compound & symmetry & method & result \\
\hline
SrCoWO6 & C2 & r2SCAN+U & average partial charge on strontium by Bader partitioning 1.72 e; average partial charge on cobalt by Bader partitioning 1.70 e; average partial charge on tungsten by Bader partitioning 3.20 e; average partial charge on oxygen by Bader partitioning -1.10 e \\
PbHg2O2(SO4) & P-1 & r²SCAN & average partial charge on lead by Bader partitioning 1.53 e; average partial charge on mercury by Bader partitioning 1.04 e; average partial charge on sulfur by Bader partitioning 4.04 e; average partial charge on oxygen by Bader partitioning -1.27 e \\
CrCo3Ni4 & I4/mmm & r²SCAN & average partial charge on chromium by Bader partitioning 0.80 e; average partial charge on cobalt by Bader partitioning 0.07 e; average partial charge on nickel by Bader partitioning -0.25 e \\
NaBiF4 & P4/mmm & r²SCAN & average partial charge on sodium by Bader partitioning 0.91 e; average partial charge on bismuth by Bader partitioning 2.27 e; average partial charge on fluorine by Bader partitioning -0.80 e \\
MgCoSn3 & C2/m & r²SCAN & average partial charge on magnesium by Bader partitioning 1.52 e; average partial charge on cobalt by Bader partitioning -1.07 e; average partial charge on tin by Bader partitioning -0.15 e \\
SrLaO2Br & Cmcm & r²SCAN & average partial charge on strontium by Bader partitioning 1.59 e; average partial charge on lanthanum by Bader partitioning 2.02 e; average partial charge on oxygen by Bader partitioning -1.38 e; average partial charge on bromine by Bader partitioning -0.84 e \\
NaTlCrO4 & P21/m & r²SCAN & average partial charge on sodium by Bader partitioning 0.90 e; average partial charge on thallium by Bader partitioning 0.85 e; average partial charge on chromium by Bader partitioning 2.15 e; average partial charge on oxygen by Bader partitioning -0.98 e \\
CsLiTlSb & R3m & r2SCAN+rVV10 & average partial charge on cesium by Bader partitioning 0.69 e; average partial charge on lithium by Bader partitioning 0.86 e; average partial charge on thallium by Bader partitioning -0.12 e; average partial charge on antimony by Bader partitioning -1.43 e \\